First-principles data

crystal	symmetry	case	method	remark	highest-frequency Γ mode without LO–TO splitting [cm⁻¹]
ZnIn6GeN8	P3m1, trigonal	-	GFN1-xTB (tight binding)	without LO-TO splitting	466
Pb3N2P2	Pm, monoclinic	-	MACE-MPA-0 (machine-learned potential)	doubtful: it relaxed to a cell whose proportions differ from the given one's by over 8%; without LO-TO splitting	490
CdBeSSe	P3m1, trigonal	-	MACE-MPA-0 (machine-learned potential)	without LO-TO splitting	517
Tl3Cl2Br	P-6m2, hexagonal	-	DFT-PBE	without LO-TO splitting	152
ordered Ga0.625Al0.375Se	P3m1, trigonal	(0001) plane strained biaxially by -2%	PBE+D3(BJ)	without LO-TO splitting	424
Zn2PCl	P3m1, trigonal	-	MACE-MPA-0+D3(BJ) (machine-learned potential)	without LO-TO splitting	365
SnSi5Ge6	C2, monoclinic	(010) plane strained biaxially by +1%	PET-MAD-S 1.6 (machine-learned potential)	without LO-TO splitting	396
cadmoselite (CdSe)	-	-0.5% strain applied along the [0001] axis	Stillinger-Weber (force field)	without LO-TO splitting	260
ZrTiN2Br2	Pmm2, orthorhombic	-	PBE+D3(BJ)	without LO-TO splitting	675
ordered InSe0.5S0.5	P-6m2, hexagonal	-	PET-OMAD-S+D3(BJ) (machine-learned potential)	without LO-TO splitting	283
ScSbSeTe2	-	2D sheet, biaxial strain ε∥ = +1.2%	DFT-PBEsol	without LO-TO splitting	239
TaWMoAs3 (tantalum tungsten molybdenum arsenide)	P-6m2, hexagonal	-	PET-OMAD-S (machine-learned potential)	without LO-TO splitting	295